- rhombohedral ZnAlSbTe [R3m]: r2SCAN+rVV10 crystallographic density Dx 4.89 g/cm^3, decomposition energy ΔEd (compound minus competing phases) 137 meV per atom, energy of cohesion 2.93 eV per atom, DOS at EF 0.02 per eV per atom